Calculated properties

amorphous InGaZnO₄ generated with a cooling rate of 270 K/ps, 11 O atoms (those within 4 Å of the defect) at an O vacancy (charge 0; the missing O was bonded to 2 Ga and 1 Zn; nearest metals Zn at 1.6 Å, Ga at 1.8 Å, Ga at 1.8 Å, Zn at 3.2 Å and In at 3.4 Å) | r²SCAN (remark: not checked against measurements; a learned potential made the glass) | average initial-state O 1s core-level binding energy shift relative to the same atoms in the defect-free structure: 0.15 eV